r2SCAN+rVV10 gives Al2HfMn3 [P4/mmm] a net moment of 1.51 μB per atom.
DFT-PBEsol gives IrLiNbTl [F-43m] a hole mass (harmonic mean over directions) of 0.264 m_e, a shear modulus (Hill average) of 58.57 GPa, a Young's modulus (Hill average) of 157.2 GPa, an elastic constant C11 of 212.8 GPa and an elastic constant C12 of 142.8 GPa.